DFT results

lithium tellurite in Cc, #9, -0.5% (100) biaxial strain by PBE => electron band mass 1.05 m_e
Si2GeO6 in C222 by PBEsol => cell length a 5.143 angstrom, unit-cell edge length b 9.047 angstrom, lattice parameter c 5.670 angstrom, calculated density 2.830 g/cm3, average nearest-neighbor distance ⟨d_NN⟩ 1.630 angstrom, shortest bond length from Ge to its first coordination sphere 1.731 angstrom